Calculated properties

Cd4STe3 [P-43m] by GGA-PBEsol -> electron effective mass 0.06 m_e
CaCdSe8Y4 [F-43m] by r²SCAN -> electron effective mass 0.32 m_e